DFT results

slab model of the orthorhombic Pca21 Hf₀.₅Zr₀.₅O₂ (001) surface (free-standing, 6 cation layers), polar axis c, Hf and Zr in alternating planes, 1×2 cell, with 2 OH⁻ on the positive face and 2 H⁺ on the negative face, doped with 1 Mg for Hf and 1 O vacancy per 53 Å² cell, dopants in the outermost cation layer at the negative face by r2SCAN+rVV10 (remark: not checked against measurements; includes a lasting rearrangement of the host) => Mg substitution energy, rocksalt MgO consumed and monoclinic HfO₂ produced -0.183 eV per Mg
freestanding (001)-oriented monoclinic HfO₂ (P21/c) thin film with a thickness of 6 cation layers, 2×1 in-plane supercell, bare slab, 1 Mg replacing Hf plus 1 O vacancy in a 53 Å² cell, dopants in the film's middle layers by one-shot HSE06 on r2SCAN+rVV10 orbitals and geometries (remark: not checked against measurements) => Mg substitution energy, rocksalt MgO consumed and monoclinic HfO₂ produced 1.983 eV per Mg
a free-standing (100) film of 6 cation layers cut from β (C2/m) Ga2O3, indexed on a 12.2 × 3.0 × 5.8 Å cell, 2×1 cell, bare, doped with 2 Mg for Ga and 1 O vacancy per 35 Å² cell, dopants in the middle layers by r2SCAN+rVV10 (remark: not checked against measurements) => solution energy (taking up rock-salt MgO and giving off β-Ga2O3) 1.072 eV per Mg, absolute change in vacuum-level offset upon doping 0.15 eV
freestanding (001)-oriented monoclinic ZrO₂ (P21/c) thin film with a thickness of 6 cation layers, 2×1 in-plane supercell, bare slab, 1 Mg replacing Zr plus 1 O vacancy in a 54 Å² cell, dopants in the film's middle layers by PBEsol on r2SCAN+rVV10 geometries (remark: not checked against measurements; the doped film is only metastable) => Mg substitution energy, rocksalt MgO consumed and monoclinic ZrO₂ produced 1.357 eV per Mg, absolute change in vacuum-level offset upon doping 0.23 eV